First-principles data

Crystal & Case & Method & Remark & Smallest bond length d(Si–Co) [angstrom] & Length of the longest silicon–cobalt bond [angstrom] & Shortest Si–Si bond [angstrom] & max. Si-Si bond distance [angstrom] & r(Si_surf–Cl_ads) [angstrom] \\
\hline
bare CoSi2(111), ending in a Si-Co-Si trilayer & surface Si atom (bonded to 3 Co and 3 Si, and to Cl of the adsorbate; 0.1 Å below the adsorbate-free surface's top heavy atom) beside reacted Cl2 (split into 2 × Cl (on Co and Si)), coverage 0.91 per nm² & r2SCAN+rVV10 & other products may be lower & 2.20 & 2.29 & 2.53 & 2.57 & 2.15 \\